## In3GaO6 [R-3]
AMSET without the carriers' screening of phonons (r²SCAN's bands fitted to HSE06's, with spin-orbit coupling) results
ratio of POP to total scattering rate for electrons in the pristine crystal at T = 900 K: 99 %
thermoelectric power factor (PF) anisotropy ratio, best/worst axis, with electron doping optimised for the best axis (AMSET, T = 900 K): 1.1
peak n-type thermoelectric power factor S²σ at 900 K along the most favorable axis, from AMSET: 3.0 μW/(cm K²)
AMSET n-type conductivity at 900 K for n = 10¹⁹ cm⁻³: 38 S/cm
μ_e (n = 10¹⁹ cm⁻³, 900 K, AMSET): 23 cm²/Vs